Compound & Symmetry & Case & Theory & ε$_⊥$ (normal to the (0001) plane) [%] \\
\hline
BiSb$_3$S$_3$ & R$\bar{3}$m, no. 166 & biaxial ε$_∥$ = +2%, (0001) plane & r2SCAN+D3(BJ) & -2.992 \\
ScSb$_3$Se$_6$ & R$\bar{3}$m, no. 166 & biaxial ε$_∥$ = -1%, (0001) plane & r2SCAN+rVV10 & 0.860 \\
Al$_2$In$_4$P$_5$As & P3m1, no. 156 & biaxial ε$_∥$ = -1.6%, (0001) plane & DFT-HSE06 & 0.897 \\
SnCdS & P3m1, no. 156 & biaxial ε$_∥$ = -1.2%, (0001) plane & DFT-r2SCAN & 1.113 \\
InGa6N4As3 & R3m & -0.5% biaxial strain in the (0001) plane & DFT-r2SCAN & 0.267 \\
Rb3SbF6 & R3 & +2% biaxial strain in the (0001) plane & DFT-HSE06 & -1.722 \\
Ti$_3$La$_4$O$_{12}$ & R$\bar{3}$, no. 148 & biaxial ε$_∥$ = -0.8%, (0001) plane & DFT-r2SCAN & 0.651 \\
Sn$_3$In$_3$Au$_4$Sb$_2$ & R3m, no. 160 & biaxial ε$_∥$ = -0.5%, (0001) plane & DFT-r2SCAN & 0.778 \\
Zr$_5$Ge$_3$ & P6$_3$/mcm, no. 193 & biaxial ε$_∥$ = -1%, (0001) plane & DFT-r2SCAN & 0.479 \\
NbTaZr & P3m1, no. 156 & biaxial ε$_∥$ = -2.4%, (0001) plane & DFT-r2SCAN & 2.696 \\
La2SnBr2 & R-3m & -1% biaxial strain in the (0001) plane & HSE06+D3 & 0.917 \\
Ga$_4$In$_3$Sb$_4$As$_3$ & R3m, no. 160 & biaxial ε$_∥$ = +1.2%, (0001) plane & DFT-r2SCAN & -0.587 \\